Computed values

Sr₂Pd (space group I4/mcm) was studied in PET-MAD-S 1.6 (machine-learned potential) (remark: without LO-TO splitting), where its highest-frequency Γ mode without LO–TO splitting equals 137 cm⁻¹.

Within HSE06, neutral antisite Al on the Mg sublattice (Al(Mg)) (16-fold site) in Mg₅Al₉ (space group R3̄m) (56-atom simulation cell) is found to have an electronic DOS in a window of about ±0.4 eV centered on the Fermi energy of 0.358 states/eV per atom.

Within PBEsol, the (10-10) surface of Fe2Co3Ge (space group P-3m1) (10.3 Å film) is found to have a surface energy per unit area of 2.61 J m⁻².

A substitutional Fe impurity at the Si site (Fe(Si)) in Co₂HfSi₂ (space group I4/mmm) (1/10 substitution) was studied in OFR2 (remark: doubtful: it includes the strain energy of another functional's geometry), where its substitution energy equals 2.24 eV.

Within PBEsol, SrPd₂P₄ (space group I4/mmm) is found to have a bulk elastic modulus of 105 GPa.

A substitutional Bi impurity at the S site (Bi(S)) (site 2 of 3) in TiS₃ (space group P2₁/m) (1/24 substitution) was studied in MACE-MPA-0+D3(BJ) (machine-learned potential) (remark: doubtful), where its substitution energy equals 1.10 eV.

Within r²SCAN+D3(BJ), a sheet of Bi2Sb2STe5 (space group P2/m) (1 layer) is found to have a formation energy per atom of -0.16 eV per atom.

Within r²SCAN+rVV10, Co2Sn3 (space group P63/mmc) is found to have a formation energy per atom of 0.08 eV per atom.

Within r²SCAN, Ra₂HgAs₂ (space group P4/mbm) is found to have an electronic DOS in a window of about ±0.4 eV centered on the Fermi energy of 0.429 states/eV per atom.

Within PBEsol, a slab model of the (112̄0) surface of InAu₂SbBi₂ (thickness t ≈ 9 Å (ordered-cell indices), Al substitution at the outermost In sites) is found to have a mean nearest-neighbour distance of 2.736 angstrom, a vertical height h between the lowest and highest atoms of 7.605 angstrom and a distance from a substituted site to the nearest host atom in the film of 2.530 angstrom.

Within HSE06, Ag₂In₂Sn(100) surface (space group P4/mbm) (12.3 Å slab) (remark: doubtful: it includes the strain energy of another functional's geometry) is found to have a surface energy per unit area of 0.38 J m⁻².

Within HSE06, ordered PdSe₀.₂₅S₀.₇₅ (space group P1̄) is found to have a computed band gap of 0.65 eV.

The neutral S vacancy (V(S)) (site 2 of 2) in CsAcS₂ (space group R3m) (28-atom simulation cell) was studied in r²SCAN+rVV10, where its total magnetization of the cell equals 0.000 Bohr magnetons and its maximum local spin moment equals 0.025 Bohr magnetons.

Within r²SCAN+SOC, Mg₆Ir₂Ag(112̄0) surface (space group P3̄m1) (9.1 Å slab) is found to have an E_vac − E_F of 3.97 eV.

A substitutional Pb impurity at the As site (Pb(As)) (site 2 of 2) in ordered Ta₀.₂₅Nb₀.₇₅As₀.₅P₀.₅ (space group C2) (1/8 substitution) was studied in r²SCAN, where its electronic DOS in a window of about ±0.4 eV centered on the Fermi energy equals 0.339 states/eV per atom.

Within PBEsol, Pt3Ag2 (space group I4/mmm) is found to have an electronic DOS in a window of about ±0.2 eV centered on the Fermi energy of 1.110 states/eV per atom.